DFT results

InGaNAs in P3m1, (11-20) surface, 5.6 Å film by optB86b-vdW -> EA 4.81 eV
NiCoTi2Si8 in Cmmm, neutral Si antisite on the Ti site (Si_Ti), periodic cell with 24 atoms by rev-vdW-DF2 -> near-Fermi-level density of states (DOS, window half-width ≈ 0.4 eV) 0.427 states/eV per atom
Pb2SSe in P3m1, (11-20) surface, 10.1 Å film by PBE+rVV10L (remark: doubtful: it includes the strain energy of another functional's geometry) -> E_surf 0.21 J/m²
Al3P2As, (100)-oriented film, around 8 Å thick, {110} surface in the parent cubic setting, substitutional Sb on the outermost As sites by DFT (PBEsol) -> calculated band gap Eg 1.11 eV
AlGaInScSe6 in R3 by DFT (PBEsol) -> formation energy per atom -0.81 eV per atom
Sb2S3 in P-3m1, sheet, 1 layer by revPBE -> calculated band gap Eg 0.80 eV [measured: bulk Sb2S3 (orthorhombic): band gap = 1.7 eV (0 K, approximate)]
rutile chromium dioxide, neutral H interstitial (H_i), in the chromium-rich limit, using a cell of 24 atoms by AM05 (remark: doubtful: it includes the strain energy of another functional's geometry) -> defect formation energy -0.78 eV
filled skutterudite Fe4NaSb12, Cu substituting for Fe (Cu_Fe), substitution level 1/8 by DFT (PBEsol) -> near-Fermi-level density of states (DOS, window half-width ≈ 0.4 eV) 0.652 states/eV per atom, spin polarisation of the electronic states near the Fermi level -34.33 %, total magnetic moment per cell 2.913 μB, highest spin magnetic moment among all atomic sites 0.778 μB
(010) LiBC5 surface in Amm2, 3.8 Å thin film by DFT (PBE) -> calculated band gap Eg 0.00 eV
B19 TiPt in Pmma, (001) surface, 19.3 Å film by DFT (r2SCAN) (remark: doubtful: it includes the strain energy of another functional's geometry) -> E_surf 1.89 J/m²
(11-20) AgAu surface in R-3m, 4.4 Å thin film by PW91 (remark: doubtful: it includes the strain energy of another functional's geometry) -> E_surf 0.92 J/m²
Sn2ZrHfS8 in C2/m by DFT (PBEsol) -> reciprocal of the direction-averaged inverse hole effective mass 0.346 m_0, excess enthalpy over a mechanical mixture of Imma ZrSnS4 and Imma HfSnS4 0.137 meV per atom